| formula | space group | functional | bulk modulus [GPa] |
|---|---|---|---|
| GaAlNAs | P222$_1$ | DFT-r2SCAN | 112 |
| Li$_3$TlTe$_3$ | Pm$\bar{3}$m | PET-MAD-S 1.6 (machine-learned potential) | 27 |
| NbW$_2$Mo$_3$ | Cmm2 | PET-OMat-S (machine-learned potential) | 250 |
| ordered Sr$_{0.75}$Ca$_{0.25}$Si$_2$ | C222 | PET-OMAD-S (machine-learned potential) | 57 |
| KNaSe | F$\bar{4}$3m | SevenNet-l3i5+D3(BJ) (machine-learned potential) | 21 |
| ordered Al$_{0.5}$In$_{0.5}$GaO$_3$ | R3 | DFT-PBEsol | 203 |
| K2Na2Pb2PN3 | Fmm2 | PET-MAD-S 1.6 (machine-learned potential) | 33 |
| AlIn$_5$P$_2$As$_3$Sb | Cm | PET-MAD-S 1.6 (machine-learned potential) | 58 |
| ordered HgSe$_{0.4}$Te$_{0.6}$ | R3m | PET-OMAD-S (machine-learned potential) | 43 |
| WGeSi | Cmcm | DFT-PBE | 195 |
| YIn$_3$N$_4$ | Cmmm | DFT-PBE | 156 |
| PtPd$_2$NiSi$_2$Ge$_2$ | Pm | PET-OMat-S (machine-learned potential) | 140 |
| FeCoPtPdNi$_8$ | Pm | PET-OMat-S (machine-learned potential) | 183 |
| ordered TaMo$_4$Ge$_{1.5}$Si$_{1.5}$ | C2 | PET-OMat-S (machine-learned potential) | 210 |
| Pd2GeSi | Pmc21 | PET-MAD-S 1.6 (machine-learned potential) | 133 |
| Ti$_3$CoPd$_2$Ge$_3$ | Amm2 | SevenNet-0 (machine-learned potential) | 134 |
| lithium bismuthate | R$\bar{3}$ | SevenNet-l3i5 (machine-learned potential) | 63 |
| LuInAl$_2$O$_6$ | R3 | MACE-MPA-0 (machine-learned potential) | 155 |
| Pd2Pt2SiGe3 | Pm | MACE-MPA-0 (machine-learned potential) | 137 |
| MnCo$_3$ | P4/mmm | MEAM (force field) | 187 |
| Li$_2$Sr$_6$SbAsO$_{12}$ | R$\bar{3}$ | MACE-MPA-0 (machine-learned potential) | 94 |
| CuInSSe | Cc | DFT-PBE | 58 |
| MgZn$_5$O$_6$ | Cm | SevenNet-l3i5 (machine-learned potential) | 128 |
| ScGaO3 | C2/m | MACE-MPA-0 (machine-learned potential) | 148 |
| BaCaTiRuO$_6$ | Pmmm | DFT (LDA) | 209 |
| CuAlAsI | I2$_1$2$_1$2$_1$ | PET-OMAD-S+D3(BJ) (machine-learned potential) | 56 |
| L10 PdAu | P4/mmm | DFT-PBE | 159 |
| LuTiN$_2$ | P4/mmm | MACE-MPA-0 (machine-learned potential) | 233 |
| PtNiGeSi | P4mm | PET-OMat-S (machine-learned potential) | 149 |
| Mo$_2$CuNiAl$_8$ | P4/mmm | SevenNet-l3i5 (machine-learned potential) | 112 |
| Li3Mg | Fm-3m | DFT (LDA) | 21 |
| GaAlPSb | R3m | DFT-PBE | 61 |